Computed values

| compound | space group | theory | remark | ΔE_mix vs. P-31m BaCa2Br6 and P-31m BaCa2I6 [meV atom⁻¹] |
|---|---|---|---|---|
| BaCa2I4Br2 | C2 | DFT-LDA | doubtful: it includes the strain energy of another functional's geometry | 0.300 |